Calculated properties

Task: estimate the ωB97M-V//r2SCAN+rVV10 result for the reaction O-H* + HfCp2Me2 → O-Hf(C5H5)Me2* + CpH (HfCp2Me2 = bis(cyclopentadienyl)dimethylhafnium) at a full inhibitor layer of butanethiol (bound by BuSH + OH* → C4H9S* + H2O; 3.3 per nm²) on OH-terminated amorphous HfO2 (6.7 OH nm⁻²) (1.19 nm² of surface per supercell) (remark: not checked against measurements; a surface atom is drawn up, over an unknown barrier; an unconfirmed saddle; one patch of a glass that a learned potential made).
Answer: apparent barrier (transition state vs. separated reactants) 2.28 eV, energy barrier with respect to the adsorbed state 3.15 eV and ETS(inhibited) − ETS(uninhibited), each at its best site 2.24 eV

Q: What does PBE0-D3(BJ)//ωB97X-D3(BJ) give for the gas-phase ion-pair formation e⁻ + MoF3(NH2) → MoF2(NH2)⁺ + F⁻ + e⁻ (remark: not checked against measurements)?
A: The thermodynamic threshold energy at 0 K is 9.65 eV.

Q: What does HSE06 on r2SCAN+rVV10 geometries give for antipolar orthorhombic (Pbca) HfO2 with La on 6.25% of the cation sites, Y on 6.25% of the cation sites and compensating vacancies on 3.12% of the O sites (stress-free, one quasi-random Hf28La2Y2O62 cell) (remark: not checked against measurements)?
A: The top of the occupied states relative to that of the polar Pca2_1 phase, anion-aligned is -0.16 eV and the E_CBM − E_CBM(polar Pca21 phase), aligned at the anions is 0.05 eV.

Task: estimate the HSE06 on r2SCAN geometries result for an O atom (bonded to 4 In; 2.36 Å from the defect) at an O vacancy (charge +2; the missing O was bonded to 4 In; nearest metals In at 2.1 Å, In at 2.4 Å, In at 2.5 Å, In at 2.6 Å and Zn at 3.7 Å) in In-Ga-Zn oxide (amorphous, 5:1:3 metal atomic ratio) (remark: such values missed their lab check; a learned potential made the glass).
Answer: nuclear quadrupole coupling constant C_Q of ¹⁷O 2.54 MHz

Q: What does harmonic transition-state theory on optB88-vdW//rev-vdW-DF2 give for adsorbed Si2H6 + adsorbed I → adsorbed SiH3SiH2 + adsorbed HI on Si-terminated NbSi2(10-12) (remark: the same calculation in rev-vdW-DF2 missed its lab check on barriers; only an estimate, as no saddle converged)?
A: The log₁₀(k1/s⁻¹), forward step, per site with θ = 1 for each adsorbed reactant, T = 200 °C is 0.6, the log₁₀(k1/s⁻¹), forward step, per site with θ = 1 for each adsorbed reactant, T = 300 °C is 2.8, the log₁₀(k1/s⁻¹), forward step, per site with θ = 1 for each adsorbed reactant, T = 400 °C is 4.4 and the log10(k_rev/s⁻¹) at 300 °C, per site at unit coverages is 11.3.

Task: estimate the HSE06 (partly with r2SCAN force constants) + T-matrix and Boltzmann transport result for a vacancy on Ga's site in ZnInGaO4 in R3m (ordered model, charge -3, no free-carrier scattering, 1e20 defects/cm³) (remark: the same calculation in r2SCAN missed its lab check on dopants that give free carriers; the defect's scattering is probably a little low; the real, disordered material conducts heat much less well; a lower structure may have been missed; this charge state may not be the stable one).
Answer: mode-averaged phonon-defect scattering rate at ν = 0.5 THz 0.10 ns⁻¹, mode-averaged phonon-defect scattering rate at ν = 1 THz 1.5 ns⁻¹, mode-averaged phonon-defect scattering rate at ν = 1.5 THz 8.3 ns⁻¹, mode-averaged phonon-defect scattering rate at ν = 2 THz 49 ns⁻¹, mode-averaged phonon-defect scattering rate at ν = 3 THz 81 ns⁻¹ and mode-averaged phonon-defect scattering rate at ν = 4 THz 98 ns⁻¹

Q: What does PBE0-D3(BJ)//ωB97X-D3(BJ) give for the gas-phase ion-pair formation e⁻ + AlBr3(NHMe2) → AlBr3⁻ + HNMe2⁺ + e⁻ (remark: not checked against measurements)?
A: The thermodynamic threshold energy at 0 K is 8.24 eV.

Q: What does GGA-PBEsol give for rutile TiO2 with 2 Zn for Ti and 2 O vacancies in 8 formula units (lowest arrangement found, stress-free, space group P1, the ideal rutile cell's axes a ≤ b) (remark: the same calculation in PBEsol on the r2SCAN+rVV10 structure missed its lab check; the rutile cell is probably only metastable)?
A: The electronic dielectric constant along a is 5.63, the b-axis optical permittivity is 5.60 and the optical-frequency dielectric constant for E ∥ c is 6.09.

Q: What does HSE06-D3//r2SCAN+rVV10 give for clean anatase TiO2(101) with adsorbed HfCl4 (molecular adsorbate, areal density 0.86 nm⁻²) (remark: not checked against measurements)?
A: The ΔE_ads (negative means binding) is -2.90 eV.

Q: What does PBE0-D3(BJ)//ωB97X-D3(BJ) give for the gas-phase reaction Hf(CH3O)(MeCp)2(CH3) + HOSiH2OSiH2OH → Hf(OSiH2OSiH2OH)(CH3O)(MeCp)2 + CH4 (second reactant: a molecular model of a pair of neighbouring silanols; surface modeled: silica) (remark: not checked against measurements)?
A: The enthalpy change of the reaction at 298 K is -211.4 kJ mol⁻¹.

Task: estimate the transition-state theory on optB88-vdW//r2SCAN+rVV10 result for trimethylaluminium adsorbed on a full inhibitor layer of acetic acid (bound by AcOH + OH* → C2H3O2* + H2O; 3.4 per nm²), less one molecule per cell, on OH-terminated amorphous SiO2 (4.1 OH nm⁻²) (1.45 nm² of surface per supercell) (remark: not checked against measurements; one patch of a glass that a learned potential made; the slab has a lower form; with estimated vibrations).
Answer: activation energy for molecular desorption from the Arrhenius equation at 250 °C 1.10 eV, log10 of the molecular desorption rate constant in s⁻¹ at 150 °C 5.4, log10 of the molecular desorption rate constant in s⁻¹ at 250 °C 7.9 and log10 of the molecular desorption rate constant in s⁻¹ at 350 °C 9.6

Task: estimate the r2SCAN ΔSCF on r2SCAN+rVV10 geometries result for a surface Cu atom (bonded to 9 Cu, and to Ta of the adsorbate; level with the adsorbate-free surface's top heavy atom) beside intact adsorbed TaF5 on bare Cu(111) surface (surface coverage 1.14 nm⁻²) (remark: its lab check passed, but had no case like this).
Answer: binding energy of the Cu 2p3/2 photoemission line (zero at the Fermi level, calibrated using one measured line) 932.79 eV, Cu 2p3/2 binding energy shift relative to the substrate peak -0.02 eV, Cu 2p3/2 XPS shift due to initial-state effects, measured from the substrate's own peak -0.01 eV and final-state component of the Cu 2p3/2 CLS (referenced to the substrate line) -0.01 eV

Q: What does ωB97X-D3(BJ) give for gaseous NbO(NH2)2⁺ (singlet, cation of: diamidooxoniobium)?
A: The zero-point vibrational energy is 1.505 eV, the lowest harmonic vibrational frequency is 164 1/cm and the harmonic wavenumber of the highest-frequency mode is 3611 1/cm.

Q: What does r2SCAN ΔSCF give for substitutional arsenic on the aluminum site (As_Al) in corundum (Al2O3) (charge +2, atom: Al with 6 O at 1.81 to 2.06 Å, 2.7 Å from the defect) (remark: such values missed their lab check, which had only other elements)?
A: The ΔBE(Al 2p) vs. defect-free bulk is 1.10 eV, the initial-state contribution to the Al 2p core-level shift relative to the perfect crystal is 1.10 eV and the screening contribution to the Al 2p binding-energy shift with respect to the pristine crystal is 0.00 eV.

Q: What does r2SCAN on r2SCAN+rVV10 geometries give for a C atom (in C8H10O2Ru; bonded to 3 C and Ru; one of 2 alike) of reacted tricarbonyl(2,3-dimethylbutadiene)ruthenium (split into C8H10O2Ru (on W) and CO (on W)) on bare W(110) (coverage 0.88 per nm²) (remark: other products may be lower)?
A: The ground-state Bader charge of C is -0.12 e and the highest minus lowest initial-state C 1s core-level shift (CLS) among like atoms is 0.06 eV.

Q: What does PBEsol on rescaled r2SCAN geometries give for cleavage fracture on a (111) plane decorated with Cd_Al substitutional defects in Al in No. 225 (Cd coverage 3.63 atoms nm⁻² or 1 per 4 primitive 1×1 cells, no net cell charge, cleavage through a 2.30 Å interlayer gap) (remark: the same calculation in r2SCAN missed its lab check)?
A: The E_seg per Cd atom (bulk → relaxed cleavage surface, negative values weaken cohesion) is -0.53 eV and the relative change in relaxed cleavage energy compared with the pristine crystal is -15.6 %.

Task: estimate the dielectric-dependent range-separated hybrid r2SCAN result for isolated aluminum adatom on an unsupported 2H-WS2 monolayer.
Answer: ground-state charge for electron chemical potential at midgap 1 e, highest stable charge state 1 e and lowest thermodynamically stable charge state 0.00 e

Q: What does r2SCAN+rVV10 give for Sr+Mo co-substituted ZrO2 with the tetragonal P42/nmc structure (cation-site fractions: 6.25% Sr, 6.25% Mo) (σ = 0, single SQS configuration, Zr28Sr2Mo2O64) (remark: this method missed its lab check)?
A: The mean strain-clamped static permittivity, electronic plus ionic is 36.8, the lowest principal static κ at fixed strain is 23.6, the intermediate principal static dielectric constant at constant strain is 41.1 and the largest eigenvalue of the static dielectric tensor at fixed strain is 45.8.

Task: estimate the r²SCAN result for near-interface regular Al–O bond, a-Al2O3 on a-InGaZn4O7 (0.9 Å into the amorphous Al2O3 from interface 1, total charge 0, reaction: Al-O + H2 → Al-H + H-O) (remark: one path at one site in one model; not checked against measurements).
Answer: apparent activation energy relative to the separated neutral site and gas-phase H2 1.95 eV and final-state energy relative to the isolated neutral site and gas-phase H2 1.56 eV

Task: estimate the HSE06 result for a defect pair of interstitial carbon and interstitial carbon (C_i–C_i) in 4H-SiC (4H polytype, charge +1, spin 1/2, about Cs symmetry, nucleus: Si with 5 C at 1.78 to 2.06 Å and 2 Si at 2.64 Å, 1.78 Å from the atom with the most spin) (remark: the isotropic part lacks core polarization).
Answer: Fermi-contact hyperfine coupling a for silicon-29 -55.9 MHz and silicon-29 dipolar hyperfine coupling constant (A∥ − A_iso)/2 -14.9 MHz

Task: estimate the r2SCAN-D4//ωB97X-D3(BJ) result for the dissociation of an isolated CF3SF5 molecule into SF4CF3 and F⁻ upon capture of a free electron (parent molecule: trifluoromethylsulfur pentafluoride) (remark: not checked against measurements).
Answer: thermodynamic threshold energy at 0 K 0.89 eV

Q: What does TASK on r2SCAN+rVV10 geometries give for an orthorhombic (Pca2_1) HfO2(001) ferroelectric capacitor with Mo(110) electrodes at zero bias (ferroelectric thickness 8 cation layers, mismatch strain applied to the bcc Mo metal, abrupt junctions, one domain, P referred to centrosymmetric cubic fluorite) (remark: the same calculation in r2SCAN+rVV10 missed its lab check; includes any change in the interface's bonding)?
A: The n-type Schottky barrier for P away from the electrode relative to P toward it is -0.26 eV.

Q: What does r2SCAN+SOC + Boltzmann transport with a constant mean free path give for rock-salt NbC in Fm-3m (r2SCAN structure) (remark: not checked against measurements)?
A: The transverse orbital magnetoresistance Δρ/ρ at Bλ = 100 T nm (averaged over three axes) is 0.26 %, the transverse orbital magnetoresistance Δρ/ρ at Bλ = 1000 T nm (averaged over three axes) is 11 %, the longitudinal orbital magnetoresistance Δρ/ρ at Bℓ = 100 T nm, averaged over three axes is 0.090 % and the longitudinal orbital magnetoresistance Δρ/ρ at Bℓ = 1000 T nm, averaged over three axes is 3.0 %.

Task: estimate the optB88-vdW//rev-vdW-DF2 result for the reaction Al(N(CH3)2)(dmap)* → Al(dmap)* + N(CH3)2* on Al-terminated θ-CuAl2(001) (dmap: 1-dimethylamino-2-propoxide) (remark: the same calculation in rev-vdW-DF2 missed its lab check; the saddle has no imaginary mode on a rigid slab).
Answer: barrier height from the adsorbed reactant to the transition state 0.72 eV